DFT results

We ran GGA-PBEsol on Ti2InC (space group P63/mmc) and found that its ρ_el-ph (T = 300 K, lowest-resistivity direction) is 8.40 μΩ·cm, its resistivity anisotropy ρ_max/ρ_min is 4.61 and its square-wire resistivity ρ (w = 8 nm, T = 300 K) is 18.3 μΩ·cm. We ran GGA-PBEsol on PtCuBe3Zn (space group R3m) and found that its ρ_el-ph (T = 300 K, lowest-resistivity direction) is 11.91 μΩ·cm, its resistivity anisotropy ρ_max/ρ_min is 1.17, its phonon-limited electrical resistivity at 77 K from the Ziman formula is 1.42 μΩ·cm, its phonon-limited temperature coefficient of resistivity α (300 K) is 0.42 % per K, its Drude transport lifetime τ_tr at T = 300 K is 10.9 fs and its Drude plasma frequency ω_p from PBEsol is 6.00 eV.